Simulation summary

Q: What does DFT (PBEsol) give for PtSn₂NbTe₇Se [Pm] (ε_[001] = -1.5%, uniaxial)?
A: The longest Sn–X distance (X = first-shell neighbor) is 3.063 Å and the mean strain normal to the load axis is 0.643 %.

Q: What does DFT (r2SCAN) give for SnGa₄Sb₂Te [Fmm2]?
A: The longest Sn–X distance (X = first-shell neighbor) is 2.608 Å.

Task: estimate the DFT (r2SCAN) result for Bi₂Sn₃Se₃Te₃ [C2/m] ((010) plane strained biaxially by +3%).
Answer: longest Sn–X distance (X = first-shell neighbor) 3.303 Å and strain perpendicular to the (010) plane -0.769 %

Q: What does DFT (r2SCAN) give for the Pd-Au-Cu-Sn compound Pd₄AuCuSn₂ [Pmmm] ((001) plane strained biaxially by -1.5%)?
A: The longest Sn–X distance (X = first-shell neighbor) is 2.965 Å and the strain perpendicular to the (001) plane is 2.067 %.

Task: estimate the hybrid DFT (HSE06) result for Ca₃SnF₂ (calcium tin fluoride) [Cmcm] (P = 1 GPa).
Answer: longest Sn–X distance (X = first-shell neighbor) 3.482 Å and (V − V0)/V0 -2.174 %

Task: estimate the rev-vdW-DF2 result for SnS (tin sulfide) [Imm2] (ε_[001] = -1%, uniaxial).
Answer: longest Sn–X distance (X = first-shell neighbor) 2.908 Å and mean strain normal to the load axis 0.310 %

Q: What does DFT (r2SCAN) give for C₁₄H₁₄I₆Sn [Cc] (P = 3 GPa)?
A: The longest Sn–X distance (X = first-shell neighbor) is 2.944 Å and the (V − V0)/V0 is -19.29 %.

Task: estimate the DFT (r2SCAN) result for orthorhombic SnPd.
Answer: longest Sn–X distance (X = first-shell neighbor) 2.820 Å

Task: estimate the DFT (r2SCAN) result for SrMgSn2Se4 [Cmmm].
Answer: longest Sn–X distance (X = first-shell neighbor) 2.983 Å

Task: estimate the DFT (PBEsol) result for Sn₆TeSe [Pmm2].
Answer: longest Sn–X distance (X = first-shell neighbor) 3.132 Å

Task: estimate the r²SCAN+D3(BJ) result for Mo₂NbSnS₈ (molybdenum niobium tin sulfide) [Amm2] (ε_[001] = -2.4%, uniaxial).
Answer: longest Sn–X distance (X = first-shell neighbor) 2.592 Å and mean strain normal to the load axis 0.681 %

Task: estimate the r²SCAN+rVV10 result for SnGeSe₂ [Pmn2₁] (ε_[100] = +0.5%, uniaxial).
Answer: longest Sn–X distance (X = first-shell neighbor) 2.761 Å and mean strain normal to the load axis -0.200 %